a single Al adatom on a MoTe2 monolayer was studied in transition-state theory on PBEsol with r2SCAN+rVV10's prefactor (remark: the same calculation in r2SCAN+rVV10 missed its lab check on barriers; the program warned about an electronic state), where its rate per path of hopping in the easiest direction (25 °C) equals 3.8e+08 s⁻¹, its rate per path of hopping in the easiest direction (100 °C) equals 2.6e+09 s⁻¹, its rate per path of hopping in the easiest direction (250 °C) equals 2.4e+10 s⁻¹ and its rate per path of hopping in the easiest direction (400 °C) equals 8e+10 s⁻¹. Within transition-state theory on PBEsol, a single Ta atom adsorbed on Hf(0001) (remark: the same calculation in r2SCAN+rVV10 missed its lab check on barriers) is found to have a rate per path of hopping in the easiest direction (25 °C) of 3.3e+10 s⁻¹.